Relaxed structures from a DFT study of an ordered monolayer of the silanetriol C4H12O3Si (O-H* + R-Si(OH)3 → O-Si(OH)2R* + H2O, R = butyl) on hydroxylated monoclinic ZrO2(-111), with 4.5 bridging OH per nm²

They can include metastable forms, forms that only their symmetry keeps from distorting, and reference structures, such as a clean host or a free molecule. Many lattices were held, and may come from another functional. Learned potentials proposed many of the starting structures, and made any amorphous part.

A slab (8 C, 24 H, 30 O, 2 Si and 12 Zr atoms), relaxed in rev-vdW-DF2 with the first 15 atoms held:
76
Lattice="6.3199 3.705 0 -5.6504 3.705 0 0 0 36" pbc="T T F"
H 0.136 2.003 1
H 1.789 6.415 1.13
O -0.314 2.756 1.398
O -4.024 3.33 1.663
O 5.015 4.129 2.314
Zr -2.287 2.354 2.646
O -1.501 4.382 2.629
O 2.496 4.404 2.56
Zr 3.741 2.632 3.045
Zr 0.575 3.813 3.099
O 1.75 2.014 3.175
Zr 0.501 0.401 3.403
O 0.239 5.845 3.742
O -0.659 2.231 4.025
O -3.4 3.07 4.239
O 3.79 2.989 5
O 1.028 3.896 5.327
O 0.236 0.305 5.554
Zr -0.105 5.739 5.866
O -1.4 4.164 6.091
Zr -0.27 2.325 6.188
Zr -3.352 3.542 6.274
O -2.24 1.725 6.409
Zr 2.785 3.84 6.602
O 1.796 1.851 6.877
O 1.638 5.687 7.119
O 4.568 2.947 7.484
O -0.226 2.694 8.235
O -3.065 3.645 8.489
O 2.407 3.699 8.696
Zr 1.504 1.73 9.061
Zr 2.019 5.723 9.271
Zr 4.515 3.282 9.48
O -5.414 3.842 9.531
O 0.073 5.139 9.642
O -2.275 1.603 9.742
Zr -1.277 3.562 9.838
O -2.354 5.415 10.138
O 0.634 2.602 10.859
O 2.019 5.779 11.568
O -1.908 3.176 11.816
H 1.542 6.591 11.94
O 4.07 4.053 11.989
Si -2.802 1.926 12.344
Si 0.956 2.163 12.42
H 3.541 3.285 12.403
H -2.612 4.89 12.352
H -0.608 0.476 12.479
O 0.357 0.611 12.685
O 2.589 1.974 12.756
H -0.596 3.721 13.524
H 1.05 4.31 13.532
C 0.44 3.406 13.713
C -3.017 2.047 14.204
H 2.232 5.894 14.44
H -2.53 2.99 14.515
H 3.351 3.644 14.764
H 4.931 4.408 14.759
C 3.872 4.582 15.025
C 0.597 2.954 15.175
H 0.052 2.009 15.343
H 1.654 2.724 15.398
H -0.991 4.191 15.962
H 0.587 4.971 15.955
C 0.083 4.008 16.161
C 3.771 4.817 16.532
H -2.04 2.061 16.78
H 2.713 4.965 16.807
H 3.864 2.721 17.128
H 5.441 3.539 17.113
C 4.371 3.675 17.349
C 0.283 3.62 17.625
H -0.24 2.68 17.865
H 1.35 3.466 17.853
H -0.097 4.399 18.305
H 4.287 3.859 18.432

A slab (8 C, 24 H, 30 O, 2 Si and 12 Zr atoms), relaxed in rev-vdW-DF2 with the first 15 atoms held:
76
Lattice="6.3199 3.705 0 -5.6504 3.705 0 0 0 36" pbc="T T F"
H 0.136 2.003 1
H 1.789 6.415 1.13
O -0.314 2.756 1.398
O -4.024 3.33 1.663
O 5.015 4.129 2.314
Zr -2.287 2.354 2.646
O -1.501 4.382 2.629
O 2.496 4.404 2.56
Zr 3.741 2.632 3.045
Zr 0.575 3.813 3.099
O 1.75 2.014 3.175
Zr 0.501 0.401 3.403
O 0.239 5.845 3.742
O -0.659 2.231 4.025
O -3.4 3.07 4.239
O 3.789 2.989 4.997
O 1.026 3.893 5.325
O 0.238 0.306 5.554
Zr -0.098 5.736 5.856
O -1.4 4.163 6.094
Zr -0.274 2.324 6.193
Zr -3.354 3.539 6.283
O -2.241 1.723 6.409
Zr 2.772 3.852 6.59
O 1.798 1.847 6.884
O 1.639 5.696 7.125
O 4.562 2.948 7.454
O -0.241 2.683 8.236
O -3.042 3.635 8.526
O 2.417 3.712 8.674
Zr 1.5 1.744 9.051
Zr 2.04 5.724 9.324
Zr 4.539 3.28 9.416
O 0.235 0.155 9.473
O 0.077 5.157 9.644
O -2.281 1.549 9.854
Zr -1.265 3.554 9.888
O -2.353 5.45 10.181
O 0.611 2.693 10.788
O 2.025 6.082 11.578
H 2.958 1.829 11.811
O -1.79 3.236 11.862
H 1.454 6.864 11.895
Si 0.841 2.34 12.394
O 2.492 2.193 12.619
Si -2.908 2.299 12.569
O 3.92 4.418 12.588
H -0.782 0.712 12.681
O 0.219 0.807 12.653
H 3.319 3.621 12.744
H 0.855 4.526 13.507
C 0.434 3.537 13.772
H -0.648 3.701 13.874
C -3.368 2.891 14.282
H -3.161 3.978 14.284
H 1.856 6.517 14.402
H 2.134 2.944 15.007
C 1.036 3.03 15.097
H 0.679 2 15.295
H -1.582 2.215 15.355
C -2.679 2.233 15.487
H 3.338 4.878 15.57
H 1.067 4.93 16.13
C 0.702 3.903 16.306
H -0.394 3.987 16.411
H -2.693 4.027 16.684
C -3.016 2.973 16.786
H -4.116 3.012 16.903
H 2.408 3.262 17.501
C 1.312 3.34 17.59
H 0.934 2.324 17.793
H -1.287 2.329 17.949
C -2.384 2.356 18.032
H 3.59 5.028 18.185
H 1.086 3.967 18.466
H -2.636 2.93 18.937

A slab (8 C, 24 H, 30 O, 2 Si and 12 Zr atoms), relaxed in rev-vdW-DF2 with the first 15 atoms held:
76
Lattice="6.3199 3.705 0 -5.6504 3.705 0 0 0 36" pbc="T T F"
H 0.136 2.003 1
H 1.789 6.415 1.13
O -0.314 2.756 1.398
O -4.024 3.33 1.663
O 5.015 4.129 2.314
Zr -2.287 2.354 2.646
O -1.501 4.382 2.629
O 2.496 4.404 2.56
Zr 3.741 2.632 3.045
Zr 0.575 3.813 3.099
O 1.75 2.014 3.175
Zr 0.501 0.401 3.403
O 0.239 5.845 3.742
O -0.659 2.231 4.025
O -3.4 3.07 4.239
O 3.793 3.011 5.002
O 1.032 3.895 5.321
O 0.238 0.307 5.553
Zr -0.108 5.741 5.879
O -1.407 4.166 6.066
Zr -0.261 2.33 6.155
Zr -3.356 3.533 6.273
O -2.224 1.727 6.427
Zr 2.79 3.848 6.617
O 1.8 1.855 6.875
O 1.644 5.68 7.112
O 4.544 2.925 7.505
O -0.183 2.773 8.19
O -3.041 3.667 8.484
O 2.433 3.716 8.745
Zr 1.508 1.738 9.039
Zr 2.021 5.737 9.344
O 0.229 0.152 9.402
Zr 4.535 3.317 9.517
O -2.203 1.653 9.728
Zr -1.261 3.56 9.742
O 0.054 5.156 9.653
O -2.373 5.4 10.2
O 0.514 2.506 10.806
O 2.054 5.652 11.445
H 2.873 1.885 11.65
O -1.933 3.148 11.887
O 4.221 4.041 11.903
Si 3.437 5.498 12.284
Si 0.898 2.519 12.422
H 3.728 3.312 12.401
H 0.83 4.768 12.415
O 2.531 2.225 12.554
H -1.388 3.622 12.571
O 0.43 4.032 12.963
H 0.28 0.29 13.234
C 0.189 1.31 13.652
H -0.88 1.467 13.819
C 3.121 5.633 14.131
H 2.121 6.091 14.217
H -2.499 2.68 14.548
H 2.368 3.679 14.67
H 4.108 3.816 14.841
H 1.967 1.154 14.915
C 0.897 1.406 15.022
C 3.161 4.364 14.994
H 0.859 2.45 15.384
H 0.831 6.89 15.682
C 0.24 0.511 16.076
H -0.792 0.857 16.222
C 2.979 4.665 16.485
H 1.956 5.05 16.65
H -2.662 1.784 16.779
H 2.571 2.616 17.089
H 4.263 3.094 17.295
H -3.639 3.941 17.33
C 3.224 3.45 17.377
C -4.705 4.202 17.43
H 0.885 1.482 17.92
H -5.165 3.467 18.11
H 3.03 3.68 18.437

A slab (4 C, 14 H, 28 O, 1 Si and 12 Zr atoms), relaxed in rev-vdW-DF2 with the first 15 atoms held:
59
Lattice="6.3199 3.705 0 -5.6504 3.705 0 0 0 36" pbc="T T F"
H 0.136 2.003 1
H 1.789 6.415 1.13
O -0.314 2.756 1.398
O -4.024 3.33 1.663
O 5.015 4.129 2.314
Zr -2.287 2.354 2.646
O -1.501 4.382 2.629
O 2.496 4.404 2.56
Zr 3.741 2.632 3.045
Zr 0.575 3.813 3.099
O 1.75 2.014 3.175
Zr 0.501 0.401 3.403
O 0.239 5.845 3.742
O -0.659 2.231 4.025
O -3.4 3.07 4.239
O 3.8 3.014 4.994
O 1.033 3.898 5.321
O 0.237 0.308 5.555
Zr -0.097 5.739 5.861
O -1.409 4.167 6.04
Zr -0.269 2.333 6.187
Zr -3.352 3.546 6.277
O -2.227 1.725 6.445
Zr 2.776 3.85 6.591
O 1.799 1.855 6.878
O 1.647 5.695 7.12
O 4.535 2.891 7.473
O -0.199 2.819 8.204
O -3.002 3.655 8.505
O 2.433 3.744 8.689
Zr 1.523 1.768 9.055
O 0.235 0.166 9.267
Zr 2.07 5.749 9.312
Zr 4.556 3.311 9.436
Zr -1.27 3.631 9.813
O 0.137 5.196 9.79
O -2.247 1.579 9.884
O -2.345 5.479 10.169
O 0.521 2.518 10.751
O -4.078 2.676 11.476
H -3.14 2.88 11.829
H -4.758 3.296 11.849
O -1.574 3.247 11.939
Si -0.245 2.327 12.189
O -0.527 0.652 12.292
H 2.601 2.051 12.616
H 5.359 4.016 13.096
H 0.997 3.965 13.42
H -0.713 5.652 13.526
C 2.196 2.167 13.639
C 0.836 2.884 13.599
H -3.577 4.844 14.031
H 3.354 3.927 14.063
C 3.23 2.91 14.488
C -1.079 5.883 14.541
H 0.319 2.81 14.573
H -1.182 4.914 15.056
H -0.306 6.457 15.082
H 2.84 3.061 15.511

A slab (4 C, 14 H, 28 O, 1 Si and 12 Zr atoms), relaxed in rev-vdW-DF2 with the first 15 atoms held:
59
Lattice="6.3199 3.705 0 -5.6504 3.705 0 0 0 36" pbc="T T F"
H 0.136 2.003 1
H 1.789 6.415 1.13
O -0.314 2.756 1.398
O -4.024 3.33 1.663
O 5.015 4.129 2.314
Zr -2.287 2.354 2.646
O -1.501 4.382 2.629
O 2.496 4.404 2.56
Zr 3.741 2.632 3.045
Zr 0.575 3.813 3.099
O 1.75 2.014 3.175
Zr 0.501 0.401 3.403
O 0.239 5.845 3.742
O -0.659 2.231 4.025
O -3.4 3.07 4.239
O 3.802 3.015 4.995
O 1.034 3.898 5.321
O 0.237 0.308 5.555
Zr -0.099 5.74 5.865
O -1.41 4.167 6.032
Zr -0.269 2.334 6.186
Zr -3.351 3.55 6.272
O -2.226 1.726 6.447
Zr 2.783 3.844 6.593
O 1.795 1.857 6.875
O 1.651 5.691 7.112
O 4.533 2.883 7.487
O -0.194 2.835 8.202
O -3.001 3.676 8.498
O 2.426 3.733 8.695
Zr 1.521 1.771 9.057
O 0.236 0.159 9.232
Zr 2.06 5.745 9.278
Zr 4.557 3.319 9.464
O -2.252 1.603 9.814
Zr -1.279 3.639 9.8
O 0.132 5.187 9.787
O -2.355 5.481 10.192
O 0.47 2.453 10.768
O 2.198 6.251 11.466
H -3.189 2.8 11.813
H 1.482 6.83 11.825
O -1.651 3.167 11.928
O 5.517 4.166 11.989
Si -0.403 2.129 12.117
H 4.986 3.792 12.721
H -3.472 4.786 12.896
H -1.364 5.815 13.434
H 1.057 3.364 13.569
C 0.596 2.363 13.676
C 1.674 1.278 13.859
H 3.32 3.53 13.973
H -4.468 4.039 14.156
C 3.803 2.592 14.304
H -0.057 2.42 14.567
C -2.882 5.326 14.879
H 4.579 2.85 15.042
H -2.362 4.398 15.175
H 2.315 2.039 15.795

A slab (4 C, 14 H, 28 O, 1 Si and 12 Zr atoms), relaxed in rev-vdW-DF2 with the first 15 atoms held:
59
Lattice="6.3199 3.705 0 -5.6504 3.705 0 0 0 36" pbc="T T F"
H 0.136 2.003 1
H 1.789 6.415 1.13
O -0.314 2.756 1.398
O -4.024 3.33 1.663
O 5.015 4.129 2.314
Zr -2.287 2.354 2.646
O -1.501 4.382 2.629
O 2.496 4.404 2.56
Zr 3.741 2.632 3.045
Zr 0.575 3.813 3.099
O 1.75 2.014 3.175
Zr 0.501 0.401 3.403
O 0.239 5.845 3.742
O -0.659 2.231 4.025
O -3.4 3.07 4.239
O 3.801 3.015 4.995
O 1.033 3.898 5.322
O 0.236 0.308 5.555
Zr -0.1 5.74 5.865
O -1.409 4.167 6.036
Zr -0.269 2.334 6.186
Zr -3.352 3.55 6.273
O -2.226 1.727 6.448
Zr 2.782 3.845 6.594
O 1.795 1.858 6.875
O 1.651 5.692 7.111
O 4.532 2.883 7.485
O -0.191 2.832 8.205
O -3.004 3.679 8.495
O 2.422 3.733 8.695
Zr 1.519 1.773 9.059
O 0.232 0.162 9.223
Zr 2.058 5.746 9.278
Zr 4.558 3.324 9.46
O -2.254 1.603 9.801
Zr -1.282 3.643 9.792
O 0.134 5.186 9.789
O -2.351 5.483 10.177
O 0.485 2.443 10.8
O 2.195 6.291 11.455
H -3.186 2.843 11.799
H 1.472 6.867 11.803
O -1.672 3.163 11.889
O 5.488 4.149 11.955
Si -0.434 2.115 12.114
H 2.859 2.057 12.48
H 4.973 3.765 12.691
C 2.838 2.319 13.551
H 2.74 3.423 13.606
H -0.612 5.799 13.659
C 0.286 2.346 13.821
H 0.372 3.437 13.968
H -4.046 4.306 13.997
C 1.613 1.686 14.22
C -1.525 5.561 14.234
H -1.533 4.467 14.336
H -0.518 2.025 14.515
H -1.42 5.999 15.241
H 1.731 1.763 15.317
